DFT results

When Ho2Cs3Br9 (space group R-3c, rhombohedral) (at T = 300 K) is calculated with r2SCAN+rVV10, the lattice thermal conductivity is 0.31 W/(m K), the isotopically pure lattice thermal conductivity is 0.31 W/(m K), the lattice thermal conductivity in 100 nm grains is 0.29 W/(m K), the lattice thermal diffusivity is 0.27 mm²/s, the isochoric heat capacity is 1.14 MJ/(m³ K) and the heat capacity weighted anharmonic linewidth percent of frequency is 5.7.

We ran r2SCAN meta-GGA on RbScO2 (space group R-3m) (at 600 K) and found that its lattice thermal conductivity is 4.0 W/(m K), its isotopically pure lattice thermal conductivity is 4.0 W/(m K), its lattice thermal conductivity in 100 nm grains is 3.3 W/(m K), its lattice thermal diffusivity is 1.5 mm²/s, its isochoric heat capacity is 2.70 MJ/(m³ K) and its heat capacity weighted anharmonic linewidth percent of frequency is 6.0.

When BiZnSr2N (space group P21/m, monoclinic) (at T = 300 K) is calculated with r2SCAN+rVV10, the frequency below which heat is carried (50%) is 35 cm-1 and the frequency below which heat is carried (90%) is 90 cm-1.

When free carriers (electrons) in BiCuCa (space group P63/mmc, hexagonal) is calculated with r2SCAN + SOC (remark: The undoped crystal's own electrons and holes change the coefficient by 10 μV/K or more up to 10²⁰ per cm³ at 300 K, up to 10²¹ at 600 K and up to 10²¹ at 900 K, and the second set's often at heavier doping and lower temperature too. Those values hang on the overlap, and on giving electrons and holes the same relaxation time. r2SCAN can close a real gap), the Seebeck coefficient at 900 K (doping 1e+18 per cm³) is -51 μV/K, the Seebeck coefficient at 900 K (doping 1e+19 per cm³) is -53 μV/K, the Seebeck coefficient at 900 K (doping 1e+20 per cm³) is -75 μV/K and the Seebeck coefficient at 900 K (doping 1e+21 per cm³) is -111 μV/K.